- Br⁻ formation from gas-phase LuBr by electron attachment with loss of atomic Lu: CCSD(T)//ωB97X-D3(BJ) (remark: not checked against measurements; includes a large, rough spin-orbit shift; an atom's spin-orbit lowering may be too small) 0 K thermochemical threshold energy 1.67 eV
- clean W(100) surface, one impact of a neutral 8 eV He atom, incident along the normal, on a line that passes 1.18 Å from W at the top and 1.79 Å from W at the top, slab at 0 K: r2SCAN molecular dynamics (remark: one trajectory, not a mean) maximum helium penetration past the outermost surface atom (negative if short of it) -0.31 Å, closest approach d_min of the incident particle to any W atom 1.42 Å, highest recoil energy among the slab's tungsten atoms 0.23 eV